Computed values

crystal & space group & system & theory & remark & result \\
\hline
LaZrBr$_2$ & R3m, no. 160 & +1% biaxial strain in the (0001) plane, other dimensions held & DFT (LDA) & doubtful: the average over energy may be far from the value at the Fermi level itself, and can even change the other way & density of states N(E) averaged over approximately E$_F$ ± 0.2 eV 1.135 states/eV per atom \\
Sc4AlN5 & C2/m & - & DFT-PBE & - & θ$_D$^el 879.4 K \\
SnPb3O4 & I4mm & +2.4% biaxial strain in the (001) plane, other dimensions held & GW (G0W0 from PBE) & - & computed band-gap energy 1.6 eV \\
HfSSe & R3m & - & PBE+D3(BJ) & doubtful: the gap is so narrow that the bands may be crossed or inverted & computed smallest direct gap 1.045 eV \\
CdMgSSe & Pmm2 & - & DFT-PBEsol & - & directional harmonic mean hole mass ⟨1/m$_h$*⟩⁻¹ 0.393 m_0 \\
TaTiO$_4$ & Cmmm, no. 65 & -1.5% biaxial strain in the (100) plane & DFT-PBE & - & magnetization M 0.1 μB/atom \\
InGaAlP$_3$ & P3m1, no. 156 & +1.5% shear strain between [0001] and [11-20] & DFT-PBEsol & - & strain-induced change in total energy 0.555 meV per atom; τ 0.540 GPa \\
Cs2Pb2Cl3Br3 & Pmmm & +2.4% uniaxial strain along [010] & DFT (LDA) & - & CBM effective mass 0.20 m_0 \\